Calculated properties

Formula, Symmetry, Functional, Surface energy σ [J/m²]
Ir₂Ga₂Si(022̄1) surface, P3̄m1, PBEsol, 1.45
NiAs-type platinum monobismuthide(112̄0) surface, -, r2SCAN, 0.68